Calculated properties

HSE06 on r²SCAN geometries predicts that MgZnO2 (Pmc21) with Ta on 6.25% of the Mg sites (1.3×10²¹ cm⁻³) (ordered alloy, periodic array of neutral dopants, at the undoped r2SCAN lattice, site symmetry 1, no spin-orbit coupling) (remark: not checked against measurements; another form is close in energy, and other methods may prefer it) has a calculated mean energy of the Ta d level in the gap (above the valence band edge) of 2.70 eV, a calculated bottom of the Ta d level in the gap (above the valence band edge) of 2.67 eV, a calculated top of the Ta d level in the gap (above the valence band edge) of 2.74 eV, a filling of the Ta d level in the gap of 100 % and a share on Ta of the Ta d level in the gap of 33 %.